crystal; symmetry; case; functional; remark; result
AsPNb2O8; Pc; -; HSE06@PBE; -; computed bandgap 3.83 eV
ZrGeO4; #119; (100) surface plane, 3.8-Å-thick slab; HSE06; -; computed lowest direct band-gap energy E_dir 5.024 eV
SnPbSi4Ge6; #1; -; GFN1-xTB (tight binding); -; "Hill-averaged shear modulus G_H 32.18 GPa; E_Hill 83.69 GPa; max. Γ phonon freq. (computed cell) 399.2 1/cm"
MnPd2Li; Fm-3m; (110) surface, 4.3 Å film; PBEsol; -; "spin polarisation near the Fermi level -5.98 %; largest atomic spin magnetic moment 3.908 μ_B"
LiBaPdH3; #194; -; PBE; -; bulk modulus K 39 GPa
ordered Sr0.5Ca0.5TiO3; #121; (100) surface plane, 5.4-Å-thick slab; PET-OMAD-S+D3(BJ) (machine-learned potential); -; surface energy 1.39 J/m^2
tetragonal WO3; #129; Mo substitutional on W (Mo_W), biaxial ε_∥ = -1% on (001), doping level 1/8; PBEsol; -; "unit-cell edge length a 5.284 Å; lattice constant c 3.963 Å; avg. dopant–NN distance (5 neighbors) 1.850 Å; volume change per atom 0.151 %"
Li2BaMgAsPO8; #143; -; PBE; doubtful: it includes the strain energy of another functional's geometry; excess enthalpy over a mechanical mixture of P-3 Li2BaMgP2O8 and P-3 Li2BaMgAs2O8 6.006 meV per atom
Hf3Ge2; P4/mbm; Al substituting for Ge, 1 in 12; PBEsol; -; density of states N(E) averaged over approximately E_F ± 0.4 eV 0.651 states/eV per atom
fluorite-type SrF2; -; (311) surface plane, 10.6-Å-thick slab; WC; -; electron affinity 0.69 eV
IrNiSi2; #31; -; MACE-MPA-0 (machine-learned potential); without LO-TO splitting; top zone-centre optical mode 439 1/cm
Ta3SbO8F4; #69; -; SevenNet-0 (machine-learned potential); doubtful: the cell and its end members may not have kept one structure; excess enthalpy over a mechanical mixture of P42/mmc TaO2F and P42/mmc SbO2F -25.82 meV per atom